Computed values

IrSi in Pnma, Ir vacancy by r²SCAN + transition-state theory with r²SCAN vibrations (remark: this method missed its lab check on diffusion in compounds; the perfect crystal would probably distort at 0 K; a lower path may exist; the crystal distorts easily, so it may depend on the cell; an unusually small prefactor, for which the harmonic approximation is untested) → log10(D_defect,b / cm² s⁻¹) at 300 °C -28.9